DFT results

When orthorhombic W2Co3Al [No. 65] (in the Ti2Co3Al lattice) is calculated with OFR2, the calculated electronic band gap is 0.00 eV. When tetragonal AgGa4AlSe8 [No. 111] is calculated with r2SCAN+SOC, the E_f is -0.70 eV/atom. When monoclinic Sr2MnZnO2Se2 [No. 8] (in the Sr2MnZnO2S2 lattice) is calculated with HSE, the highest zone-center phonon frequency of the computed cell is 642.1 1/cm and the largest single-site spin moment (m_max) is 3.981 Bohr magnetons. When Ba2Cu2In [Immm] is calculated with DFT-LDA (remark: doubtful: it includes the strain energy of another functional's geometry), the E_f is -0.12 eV/atom. When orthorhombic Ag2ScF5 [No. 71] is calculated with optPBE-vdW (remark: doubtful), the hole effective mass (harmonic mean over directions) is 3.042 m0. When orthorhombic ZrNbW2N2 [No. 38] is calculated with optPBE-vdW, the E_f is -0.61 eV/atom. We ran PET-OMat-S (machine-learned potential) on Zr2TiRh3 [P4/mmm] and found that its lowest q = 0 optical phonon frequency ν_opt (minus sign if imaginary) is 59.14 1/cm. When trigonal KLiPdCl6 [No. 149] (-2.4% (11-20) biaxial strain) is calculated with r2SCAN+D3(BJ), the total (electronic + ionic) dielectric constant is 5.7. We ran HSE on orthorhombic Ti3Ir [No. 71] and found that its E_f is -0.64 eV/atom. We ran mBEEF on trigonal SnSi5 [No. 156] (+1.5% (0001) biaxial strain) and found that its average volume per atom is 22.7 Å³ per atom. When monoclinic Cd2HgZnTe4 [No. 8] is calculated with PET-OMat-S (machine-learned potential), the lowest q = 0 optical phonon frequency ν_opt (minus sign if imaginary) is 23.31 1/cm. When rhombohedral Ca4N2ClI [No. 166] (-2.4% (11-20) biaxial strain) is calculated with GGA-PBEsol, the total energy per atom referenced to zero strain is 9.740 meV/atom and the half-trace of the in-plane stress tensor (compression negative) is -3.337 GPa. We ran GGA-PBEsol on trigonal CsGeSbI6 [No. 149] and found that its average volume per atom is 48.4 Å³ per atom. We ran rigid-ion Morse (force field) on rhombohedral zinc zirconate (ZnZrO3) [No. 148] and found that its C44 is 34.65 GPa, its Hill-averaged Poisson ratio is 0.354, its polycrystalline longitudinal sound velocity is 6.051 km s⁻¹, its isotropic aggregate VS is 2.878 km s⁻¹ and its elastic Debye temperature θD is 424.4 K. When trigonal Si11C [No. 156] is calculated with HSEsol, the average volume per atom is 18.2 Å³ per atom. When trigonal SnGe3Te4 [No. 156] is calculated with rVV10, the average DOS within approximately ±0.2 eV of the Fermi level is 0.101 states/eV per atom.